Computed values

LaInSe₃ (Pnma) by r2SCAN+rVV10 => crystallographic density D_x 6.54 g/cc, signed distance to the hull of all other phases (positive above) 13 meV per atom, E_coh 4.51 eV atom⁻¹; vs experiment: LaInSe3 (hexagonal): density 5.78 g/cm³ (directly measured density, not X-ray)
NiCr2ZrO6 (R-3) by r2SCAN+U => crystallographic density D_x 5.49 g/cc, signed distance to the hull of all other phases (positive above) 67 meV per atom
BaY₂WTe₆ (P1̄) by r2SCAN => crystallographic density D_x 5.97 g/cc, signed distance to the hull of all other phases (positive above) 89 meV per atom, E_coh 4.43 eV atom⁻¹
BaCaVO(PO₄)₂ (P2₁/c) by r2SCAN+U => crystallographic density D_x 3.95 g/cc, signed distance to the hull of all other phases (positive above) -8 meV per atom
Ta₂MoFe₆ (I4₁/amd) by r2SCAN => crystallographic density D_x 10.97 g/cc, signed distance to the hull of all other phases (positive above) 47 meV per atom, E_coh 5.53 eV atom⁻¹, density of states at the Fermi energy 0.77 per eV per atom
Li2FeF4 (Pbam) by r2SCAN+U => crystallographic density D_x 3.23 g/cc, signed distance to the hull of all other phases (positive above) 31 meV per atom
modderite (CoAs) by r2SCAN+rVV10 => crystallographic density D_x 8.50 g/cc, E_coh 4.24 eV atom⁻¹, density of states at the Fermi energy 0.349 per eV per atom; vs experiment: density 8.22 g/cm³ (300 K)
Cd4As2IF (I-42m) by r2SCAN+rVV10 => crystallographic density D_x 5.76 g/cc, signed distance to the hull of all other phases (positive above) 111 meV per atom, E_coh 2.32 eV atom⁻¹